DFT results

K4I3Cl [Pm-3m] was studied in DFT-PBEsol (remark: doubtful: the cell and its end members may not have kept one structure), where its mixing enthalpy with respect to Fm-3m KCl and Fm-3m KI equals 33.56 meV atom⁻¹.

Within MS2, K2ICl [P4/mmm, no. 123] (remark: doubtful: it includes the strain energy of another functional's geometry) is found to have a mixing enthalpy with respect to Fm-3m KCl and Fm-3m KI of 54.71 meV atom⁻¹.